We ran vdW-DF2 on P(OEt)3 adsorbed on bare Cu(111) (0.67 intact molecules per nm²) and found that its shortest bond from adsorbate P to surface Cu is 2.37 Å.